At the DFT (r2SCAN) level, Na2Pt3O8 (sodium platinum oxide) in C2/m shows a mean Bader basin volume (Na) of 8.9 Å³, a mean Bader basin volume (Pt) of 12.7 Å³ and a mean Bader basin volume (O) of 14.2 Å³. At the DFT (r2SCAN) level, Mg2Pd3Zn in Cmmm shows a mean Bader basin volume (Mg) of 5.5 Å³, a mean Bader basin volume (Pd) of 22.4 Å³ and a mean Bader basin volume (Zn) of 12.1 Å³. At the DFT (r2SCAN) level, Na3Au(S2O3)2·2H2O in P21/c shows a mean Bader basin volume (Na) of 8.8 Å³, a mean Bader basin volume (Au) of 32.0 Å³, a mean Bader basin volume (H) of 2.3 Å³, a mean Bader basin volume (S) of 16.6 Å³ and a mean Bader basin volume (O) of 17.9 Å³. According to DFT (r2SCAN), intermetallic Ta2Nb3 in C2/m has a mean Bader basin volume (Ta) of 18.9 Å³ and a mean Bader basin volume (Nb) of 17.4 Å³. At the r2SCAN+rVV10 level, CaLa4Te5 (calcium lanthanum telluride) in I4/mmm shows a mean Bader basin volume (Ca) of 15.1 Å³, a mean Bader basin volume (La) of 24.8 Å³ and a mean Bader basin volume (Te) of 44.0 Å³. At the DFT (r2SCAN) level, Al2HfO5 (aluminum hafnium oxide) in Cmcm shows a mean Bader basin volume (Al) of 3.3 Å³, a mean Bader basin volume (Hf) of 10.4 Å³ and a mean Bader basin volume (O) of 14.3 Å³. At the DFT (r2SCAN) level, Tl2Cu2S3 (thallium copper sulfide) in Pnma shows a mean Bader basin volume (Tl) of 26.9 Å³, a mean Bader basin volume (Cu) of 13.4 Å³ and a mean Bader basin volume (S) of 24.8 Å³. According to r2SCAN+U, CsSrVF6 (cesium strontium vanadium fluoride) in Imma has a mean Bader basin volume (Cs) of 36.1 Å³, a mean Bader basin volume (Sr) of 17.0 Å³, a mean Bader basin volume (V) of 7.9 Å³ and a mean Bader basin volume (F) of 16.1 Å³. At the DFT (r2SCAN) level, intermetallic Zr4Ni2Ga5 in P2/m shows a mean Bader basin volume (Zr) of 14.9 Å³, a mean Bader basin volume (Ni) of 15.9 Å³ and a mean Bader basin volume (Ga) of 19.7 Å³. According to DFT (r2SCAN), KSbO3-type KBiO3 has a mean Bader basin volume (K) of 20.0 Å³, a mean Bader basin volume (Bi) of 12.7 Å³ and a mean Bader basin volume (O) of 15.8 Å³. According to DFT (r2SCAN), CsNa3PbO4 (cesium sodium lead oxide) in P-1 has a mean Bader basin volume (Cs) of 33.7 Å³, a mean Bader basin volume (Na) of 9.2 Å³, a mean Bader basin volume (Pb) of 19.4 Å³ and a mean Bader basin volume (O) of 20.4 Å³. According to DFT (r2SCAN), Li2MnPuSe4 (lithium manganese plutonium selenide) in P2/m has a mean Bader basin volume (Li) of 4.0 Å³, a mean Bader basin volume (Mn) of 12.7 Å³, a mean Bader basin volume (Pu) of 19.7 Å³ and a mean Bader basin volume (Se) of 33.5 Å³. According to DFT (r2SCAN), intermetallic Hf4Zr3In in Immm has a mean Bader basin volume (Hf) of 22.6 Å³, a mean Bader basin volume (Zr) of 20.2 Å³ and a mean Bader basin volume (In) of 28.9 Å³. At the DFT (r2SCAN) level, LaC2AtO6 in C2/c shows a mean Bader basin volume (La) of 18.9 Å³, a mean Bader basin volume (C) of 2.8 Å³, a mean Bader basin volume (At) of 37.5 Å³ and a mean Bader basin volume (O) of 15.3 Å³. At the r2SCAN+rVV10 level, C8H18BrLiN2O4 in Fdd2 shows a mean Bader basin volume (Li) of 3.0 Å³, a mean Bader basin volume (C) of 8.2 Å³, a mean Bader basin volume (O) of 17.8 Å³, a mean Bader basin volume (N) of 8.7 Å³, a mean Bader basin volume (H) of 5.8 Å³ and a mean Bader basin volume (Br) of 43.2 Å³. At the DFT (r2SCAN) level, PtSi3P2 in P1 shows a mean Bader basin volume (Pt) of 23.0 Å³, a mean Bader basin volume (Si) of 11.6 Å³ and a mean Bader basin volume (P) of 22.5 Å³. According to DFT (r2SCAN), intermetallic PtCu2Au in Fm-3m has a mean Bader basin volume (Pt) of 17.8 Å³, a mean Bader basin volume (Cu) of 10.2 Å³ and a mean Bader basin volume (Au) of 17.2 Å³. According to DFT (r2SCAN), Chevrel-phase Mo3Se4 has a mean Bader basin volume (Mo) of 14.0 Å³ and a mean Bader basin volume (Se) of 28.3 Å³. According to DFT (r2SCAN), Cu2ZrTe2Se in C2/m has a mean Bader basin volume (Cu) of 14.9 Å³, a mean Bader basin volume (Zr) of 14.6 Å³, a mean Bader basin volume (Te) of 35.0 Å³ and a mean Bader basin volume (Se) of 31.0 Å³. At the DFT (r2SCAN) level, intermetallic Cu4Ag in Pmmn shows a mean Bader basin volume (Cu) of 11.7 Å³ and a mean Bader basin volume (Ag) of 16.7 Å³. According to DFT (r2SCAN), NaYbP2O7 in P21/c has a mean Bader basin volume (Na) of 8.9 Å³, a mean Bader basin volume (Yb) of 12.5 Å³, a mean Bader basin volume (P) of 2.8 Å³ and a mean Bader basin volume (O) of 16.7 Å³. At the DFT (r2SCAN) level, intermetallic Sr3IrIn3 in C2/m shows a mean Bader basin volume (Sr) of 22.2 Å³, a mean Bader basin volume (Ir) of 33.0 Å³ and a mean Bader basin volume (In) of 38.6 Å³. According to r2SCAN+U, Rb2BiPuO6 (rubidium bismuth plutonium oxide) in Fm-3m has a mean Bader basin volume (Rb) of 22.6 Å³, a mean Bader basin volume (Bi) of 16.9 Å³, a mean Bader basin volume (Pu) of 13.1 Å³ and a mean Bader basin volume (O) of 14.7 Å³. According to r2SCAN+U, Ce2FeO5 (cerium iron oxide) in Pnma has a mean Bader basin volume (Ce) of 16.6 Å³, a mean Bader basin volume (Fe) of 9.2 Å³ and a mean Bader basin volume (O) of 14.6 Å³. According to DFT (r2SCAN), intermetallic Ba2Zn3Ga4Sn in P-4m2 has a mean Bader basin volume (Ba) of 26.4 Å³, a mean Bader basin volume (Zn) of 19.7 Å³, a mean Bader basin volume (Ga) of 22.4 Å³ and a mean Bader basin volume (Sn) of 27.5 Å³. According to DFT (r2SCAN), intermetallic V2ReRu in P4/mmm has a mean Bader basin volume (V) of 9.1 Å³, a mean Bader basin volume (Re) of 18.4 Å³ and a mean Bader basin volume (Ru) of 17.7 Å³. According to r2SCAN+rVV10, Nd2(C3H2O6)3·6H2O in R32 has a mean Bader basin volume (Nd) of 15.3 Å³, a mean Bader basin volume (H) of 1.7 Å³, a mean Bader basin volume (C) of 4.7 Å³ and a mean Bader basin volume (O) of 16.0 Å³. At the DFT (r2SCAN) level, intermetallic Ca2Mn2Zn15 in R-3m shows a mean Bader basin volume (Ca) of 14.0 Å³, a mean Bader basin volume (Mn) of 14.6 Å³ and a mean Bader basin volume (Zn) of 16.3 Å³. At the DFT (r2SCAN) level, Pd7InSb2P2 in I4/mmm shows a mean Bader basin volume (Pd) of 17.8 Å³, a mean Bader basin volume (In) of 14.8 Å³, a mean Bader basin volume (Sb) of 24.4 Å³ and a mean Bader basin volume (P) of 17.4 Å³. At the DFT (r2SCAN) level, intermetallic ScMgIr in P-62m shows a mean Bader basin volume (Sc) of 11.6 Å³, a mean Bader basin volume (Mg) of 5.9 Å³ and a mean Bader basin volume (Ir) of 37.2 Å³. At the r2SCAN+rVV10 level, Cu2Se3O6 in P-1 shows a mean Bader basin volume (Cu) of 11.9 Å³, a mean Bader basin volume (Se) of 19.3 Å³ and a mean Bader basin volume (O) of 14.5 Å³. At the DFT (r2SCAN) level, intermetallic TiTa2Ir in Ama2 shows a mean Bader basin volume (Ti) of 10.1 Å³, a mean Bader basin volume (Ta) of 15.7 Å³ and a mean Bader basin volume (Ir) of 24.3 Å³.